DFT results

LiAg$_{2}$Cl$_{3}$ (01$\bar{1}$3) surface (P$\bar{3}$m1)
functional: r2SCAN
surface energy: 0.25 J/m²

Pa$_{3}$N$_{4}$ (100) surface (I$\bar{4}$3d)
functional: r2SCAN
surface energy: 1.30 J/m²

Li$_{2}$CdGe (331) surface (F$\bar{4}$3m)
functional: r2SCAN+D4
surface energy: 0.77 J/m²

Cs$_{2}$SrAu$_{2}$Bi$_{2}$ (116) surface (I4$_{1}$/amd)
functional: r2SCAN+rVV10
surface energy: 0.37 J/m²

K$_{2}$CuBi (310) surface (Cmcm)
functional: r2SCAN
surface energy: 0.25 J/m²

HfNbMn4Al2 (P4/mmm), (001) surface
functional: r2SCAN
surface energy: 1.66 J/m²

Fr2CsAu3Bi2 (R-3m), (0001) surface
functional: r2SCAN
remark: may be polar
surface energy: 0.22 J/m²

LiMnCoGe (110) surface (F$\bar{4}$3m)
functional: r2SCAN
surface energy: 1.38 J/m²

Ti15MnC15H (R-3m), (02-21) surface
functional: r2SCAN
surface energy: 1.79 J/m²

Cu$_{2}$ZnCr$_{8}$TiS$_{16}$ (110) surface (P$\bar{4}$m2)
functional: r2SCAN
surface energy: 0.64 J/m²

Fr$_{4}$SrCdPo$_{4}$ (010) surface (I222)
functional: r2SCAN+rVV10
surface energy: 0.17 J/m²

tetragonal indium monotelluride (100) surface (I4/mcm)
functional: r2SCAN+rVV10
surface energy: 0.30 J/m²

YMgCu$_{4}$ (211) surface (F$\bar{4}$3m)
functional: r2SCAN
surface energy: 1.51 J/m²

V$_{12}$Ni$_{3}$Ga$_{4}$N$_{4}$S (10$\bar{1}$0) surface (R3), no spin
functional: r2SCAN
surface energy: 2.40 J/m²

Ba3Ni2O6 (I4/mmm), (001) surface
functional: r2SCAN
surface energy: 0.41 J/m²

Th4AuAs3 (I4/mmm), (001) surface
functional: r2SCAN+rVV10
surface energy: 1.10 J/m²

FeIr5 (Cmmm), (130) surface
functional: r2SCAN
surface energy: 2.89 J/m²

Zn$_{2}$GeS$_{4}$ (001) surface (I$\bar{4}$)
functional: r2SCAN
surface energy: 0.61 J/m²

Mg$_{2}$(CH$_{2}$O$_{2}$N)(BO$_{3}$) (C2), (10$\bar{1}$) face
functional: r2SCAN+rVV10
surface energy: 0.76 J/m²

MgB$_{2}$C$_{2}$ (100) surface (Pbcn)
functional: r2SCAN+rVV10
surface energy: 1.68 J/m²

Li$_{2}$RuNbO$_{6}$ (121) surface (P2/c)
functional: r2SCAN
surface energy: 0.87 J/m²

Cu3AlTe4 (I-42m), (001) surface
functional: r2SCAN+rVV10
surface energy: 0.48 J/m²

praseodymium trihydride (100) surface (C2/m)
functional: PBEsol
remark: perhaps lowered by a distortion
surface energy: 0.89 J/m²

Pb2ScOsO6 (Ima2), (031) surface
functional: r2SCAN
surface energy: 0.66 J/m²

NiPd$_{2}$Cd (212) surface (P4/mmm)
functional: PBEsol
surface energy: 1.56 J/m²

Bi$_{2}$SnSe$_{4}$ (0001) surface (R$\bar{3}$m)
functional: r2SCAN+rVV10
surface energy: 0.15 J/m²

calcium ferrite-type CaAl$_{2}$O$_{4}$ (101) surface (Pnma)
functional: r2SCAN
surface energy: 1.71 J/m²

TiFeCoSi (111) surface (F$\bar{4}$3m)
functional: r2SCAN
surface energy: 2.73 J/m²

BeV2O6 (P3212), (10-11) surface
functional: r2SCAN
remark: perhaps lowered by a distortion
surface energy: 0.70 J/m²

ZrTi$_{2}$Cr$_{3}$Ge$_{3}$ (131) surface (Amm2)
functional: r2SCAN
surface energy: 1.79 J/m²

Y$_{2}$ScO$_{3}$N (11$\bar{2}$0) surface (R3m)
functional: r2SCAN
surface energy: 1.24 J/m²

MnFe$_{2}$Pd (103) surface (Immm)
functional: r2SCAN
surface energy: 2.01 J/m²